{"compound": "KRbSn2SO2", "space_group": "C2/m", "method": "DFT (LDA)", "remark": "doubtful: it includes the strain energy of another functional's geometry", "energy relative to the composition-weighted average of KRbSn2O3 and KRbSn2S3 in their R-3m forms [meV atom⁻¹]": 13.79}